Simulation summary

KPt3Si in P4mm by r2SCAN → ρ 11.73 g cm⁻³, energy relative to competing phases 139 meV atom⁻¹, E_coh per atom 4.96 eV/atom, density of states at the Fermi level 0.39 per eV per atom
V2GaC MAX phase by revTPSS → ρ 6.54 g cm⁻³, density of states at the Fermi level 0.57 per eV per atom; vs experiment: density = 6.39 g/cm³ (theoretical density from lattice parameters)
LaRuGeH in P4/nmm by r2SCAN → ρ 7.51 g cm⁻³, energy relative to competing phases -20 meV atom⁻¹, E_coh per atom 4.87 eV/atom, density of states at the Fermi level 0.28 per eV per atom
AgIr2S4 in Fd-3m by r2SCAN → ρ 7.95 g cm⁻³, energy relative to competing phases 20 meV atom⁻¹, E_coh per atom 4.55 eV/atom, density of states at the Fermi level 0.75 per eV per atom
Hf3TaC4 in R-3m by r2SCAN → ρ 13.11 g cm⁻³, energy relative to competing phases 10 meV atom⁻¹, E_coh per atom 8.20 eV/atom, density of states at the Fermi level 0.20 per eV per atom
CaHf(BO3)2 in R-3 by r2SCAN → ρ 4.97 g cm⁻³, energy relative to competing phases -2 meV atom⁻¹, E_coh per atom 6.98 eV/atom
ZnInON in Pca2_1 by r²SCAN+rVV10 → ρ 6.44 g cm⁻³, energy relative to competing phases 33 meV atom⁻¹, E_coh per atom 3.87 eV/atom
HfTa2C in Cmmm by r²SCAN+rVV10 → ρ 14.44 g cm⁻³, energy relative to competing phases 85 meV atom⁻¹, E_coh per atom 8.27 eV/atom, density of states at the Fermi level 0.52 per eV per atom
Ag8Hg8MnSb7Se16 in P1 by r²SCAN+rVV10 → ρ 7.16 g cm⁻³, energy relative to competing phases 102 meV atom⁻¹, E_coh per atom 2.57 eV/atom, density of states at the Fermi level 0.00 per eV per atom
CsTm2Cu3Se5 in Cmcm by r²SCAN+rVV10 → ρ 6.98 g cm⁻³, energy relative to competing phases 2 meV atom⁻¹
ZrNi5B2 in Immm by r2SCAN → ρ 8.08 g cm⁻³, energy relative to competing phases 24 meV atom⁻¹, E_coh per atom 5.63 eV/atom, density of states at the Fermi level 0.39 per eV per atom
MoBe16Sn7Ge8As32 in P-4 by r2SCAN → ρ 5.02 g cm⁻³, energy relative to competing phases 39 meV atom⁻¹, E_coh per atom 3.53 eV/atom
KC8 in Fddd by r2SCAN → ρ 1.99 g cm⁻³, energy relative to competing phases -19 meV atom⁻¹, E_coh per atom 6.91 eV/atom, density of states at the Fermi level 0.20 per eV per atom
Ca2Mn3O8 in C2/m by r²SCAN+U+rVV10 → ρ 4.17 g cm⁻³, energy relative to competing phases -34 meV atom⁻¹
rock-salt CaTe by r²SCAN+rVV10 → ρ 4.34 g cm⁻³, E_coh per atom 4.28 eV/atom; vs experiment: density = 4.33 g/cm³ (B1), cohesive energy = 662 kJ/mol, or 3.43 eV per atom (heats of formation)
La6ZnSb15 in Imm2 by r²SCAN+rVV10 → ρ 6.88 g cm⁻³, energy relative to competing phases -2 meV atom⁻¹, E_coh per atom 4.01 eV/atom, density of states at the Fermi level 0.27 per eV per atom
Al2SiTe in I-42d by r2SCAN → ρ 3.29 g cm⁻³, energy relative to competing phases 37 meV atom⁻¹, E_coh per atom 3.73 eV/atom
SrHf3N4 in P6_3/mmc by r2SCAN → ρ 11.02 g cm⁻³, energy relative to competing phases 14 meV atom⁻¹, E_coh per atom 6.76 eV/atom, density of states at the Fermi level 0.20 per eV per atom
RuIn32As7P24 in P1 by HSEsol → ρ 5.15 g cm⁻³, energy relative to competing phases 76 meV atom⁻¹
Ba3ZnIn in Cmcm by r²SCAN+rVV10 → ρ 4.78 g cm⁻³, energy relative to competing phases 37 meV atom⁻¹, E_coh per atom 2.51 eV/atom, density of states at the Fermi level 0.62 per eV per atom
alpha-MoO3 in Pnma by r²SCAN+D4 → ρ 4.76 g cm⁻³, energy relative to competing phases 26 meV atom⁻¹; vs experiment: density = 4.69 g/cm³ (orthorhombic)
Y2Si4CN6 in P2_1/c by r2SCAN → ρ 4.23 g cm⁻³, energy relative to competing phases -35 meV atom⁻¹, E_coh per atom 6.28 eV/atom; vs experiment: density = 4.23 g/cm³ (X-ray density)
Pb15Tm8SnSb8O48 in P1 by r²SCANh → ρ 9.34 g cm⁻³
kalininite (ZnCr2S4) by r2SCAN → ρ 3.95 g cm⁻³, energy relative to competing phases -46 meV atom⁻¹, E_coh per atom 3.97 eV/atom; vs experiment: density = 4.045 g/cm³ (kalininite, spinel, natural mineral with minor Cu, V and Sb, calculated from X-ray cell)
YCuW2O8 in P2/c by r2SCAN → ρ 7.35 g cm⁻³, energy relative to competing phases 16 meV atom⁻¹, E_coh per atom 6.35 eV/atom
SnAs2 in Pa-3 by r²SCAN+rVV10 → ρ 6.23 g cm⁻³, energy relative to competing phases 23 meV atom⁻¹, E_coh per atom 3.24 eV/atom, density of states at the Fermi level 0.28 per eV per atom
Ni2SbTe2 in P6_3/mmc by r²SCAN+rVV10 → ρ 7.88 g cm⁻³, energy relative to competing phases -29 meV atom⁻¹, E_coh per atom 3.81 eV/atom, density of states at the Fermi level 0.43 per eV per atom
Y3ReC3 in Cmcm by r²SCAN+rVV10 → ρ 6.97 g cm⁻³, energy relative to competing phases -10 meV atom⁻¹, E_coh per atom 6.85 eV/atom, density of states at the Fermi level 0.39 per eV per atom
Fe5Ni4 in I4/mmm by r2SCAN → ρ 8.43 g cm⁻³, energy relative to competing phases 9 meV atom⁻¹, E_coh per atom 4.75 eV/atom, density of states at the Fermi level 0.64 per eV per atom
PbO in P4/nmm by r2SCAN → ρ 8.74 g cm⁻³, E_coh per atom 4.08 eV/atom; vs experiment: density = 9.334 g/cm³ (litharge, 300 K, X-ray cell volume), cohesive energy = 3.4214 eV per atom (red, 0 K)
La2GaN in Cmcm by r2SCAN → ρ 6.59 g cm⁻³, energy relative to competing phases 95 meV atom⁻¹, E_coh per atom 4.89 eV/atom, density of states at the Fermi level 0.52 per eV per atom
Ca2Cl3F in C2/c by r²SCAN+rVV10 → ρ 2.69 g cm⁻³, E_coh per atom 4.67 eV/atom